Simulation summary

- stannic oxide in P3$_{2}$21, trigonal: DFT (PBEsol) static dielectric constant 8 [measured: SnO2 (cassiterite, P42/mnm): static permittivity = 14 (natural mineral grains)]
- TiAl2 in Cmmm, +2.4% uniaxial strain along [100], other dimensions held: DFT (PBE) density of states within about 0.2 eV of the Fermi level 0.474 states/eV per atom, energy relative to the unstrained cell 5.511 meV/atom, uniaxial stress, positive in tension 4.534 GPa
- Ba$_{2}$TaSnO$_{6}$ in P4/mmm, tetragonal: DFT (PBEsol) elastic constant C44 69.79 GPa
- PbHgSeTe in R3m, at 0.5 GPa: DFT-LDA volume 27 Å³ per atom
- chalcopyrite ZnSiSb$_{2}$: PET-OMAD-S (machine-learned potential) formation energy 0.0 eV per atom
- TaNb3AsP3 in Pmm2: DFT (PBEsol) lattice constant a 3.334 Å, lattice constant b 3.359 Å, lattice constant c 11.37 Å, density 8.182 g/cm³, mean distance to the nearest neighbour 2.526 Å, shortest distance from Ta to its first shell of neighbours 2.521 Å
- GeScSbSe2Te2 in I-4m2, +1.2% uniaxial strain along [001]: r2SCAN meta-GGA mean transverse strain -0.096 %
- hafnium germanate in P-42$_{1}$m, tetragonal, +2.4% biaxial strain in the (001) plane, other dimensions held: DFT (PBEsol) mean electron effective mass 0.38 electron masses
- SiGe$_{7}$ in Amm2, orthorhombic, +3.6% shear strain between [100] and [010]: DFT-LDA energy relative to the unstrained cell 3.781 meV/atom, shear stress 1.563 GPa
- barium tin ruthenium oxide Ba2SnRuO6 in C2/m: DFT (PBEsol) net magnetic moment 0.2 μB per atom
- InBi$_{3}$Te$_{3}$ in R3m, rhombohedral: GFN1-xTB (tight binding) lowest optical phonon at the zone centre (negative if imaginary) 40.89 cm⁻¹
- BaSrCa$_{2}$Ti$_{4}$O$_{12}$ in I4/mmm, tetragonal, +3% biaxial strain in the (001) plane: r2SCAN meta-GGA energy relative to the unstrained cell 23.92 meV/atom, mean in-plane stress, positive in tension 10.13 GPa
- Ti$_{4}$CN$_{3}$ in C2/m, monoclinic: DFT (PBEsol) formation energy -1.7 eV per atom
- GeSi$_{2}$C$_{2}$Sn in Imm2, orthorhombic: PET-OMAD-S (machine-learned potential) volume 15 Å³ per atom
- Cs2Cd2Cl3I3 in P-4m2: DFT (PBEsol) formation energy -1.4 eV per atom
- TiHf in Pmm2, orthorhombic: PET-OMat-S (machine-learned potential) volume 20 Å³ per atom